At the LAK on r2SCAN geometries level, GaN (P63mc) with Sn on 2.78% of the N sites (1.2×10²¹ cm⁻³) (periodic array of neutral dopants, at the undoped r2SCAN lattice, no spin-orbit coupling) (remark: not checked against measurements) shows a calculated mean energy of the third-lowest minority-spin impurity band in the gap (above the valence band edge) of 2.17 eV, a calculated bottom of the third-lowest minority-spin impurity band in the gap (above the valence band edge) of 2.04 eV, a calculated top of the third-lowest minority-spin impurity band in the gap (above the valence band edge) of 2.37 eV, a filling of the third-lowest minority-spin impurity band in the gap of 14 %, a share on Sn of the third-lowest minority-spin impurity band in the gap of 35 % and a share on Sn's neighbors of the third-lowest minority-spin impurity band in the gap of 24 %.